Computed values

We ran ωB97M-V/SMD//B3LYP-D4 on the 1st intermediate of aq. Zr-O cleavage by HF (Zr(OH)F2-OZr(OH)3, cluster model for ZrO2) (3 further explicit waters, etchant at 1 mol/L, a path on which the metal first binds the new group; at this point: with the bond whole and a new group other than water on the metal) and found that its Zr-O Wiberg bond order (bond to the leaving group) is 0.85, its intrinsic atomic orbital charge on the central Zr is 1.82 e and its intrinsic atomic orbital charge on the leaving O is -0.84 e.

We ran ωB97M-V/SMD//B3LYP-D4 on the second transition state in the aqueous cleavage of the Zr-O bond of Zr(OH)3-OZr(OH)3 (a cluster model of ZrO2) by NH2OH (by its O) (3 further explicit waters, etchant at 1 mol/L, a path on which the metal first binds the new group; at this point: Zr-O breaks) and found that its Zr-O Wiberg bond order (bond to the leaving group) is 0.04, its intrinsic atomic orbital charge on the central Zr is 1.77 e and its intrinsic atomic orbital charge on the leaving O is -0.86 e.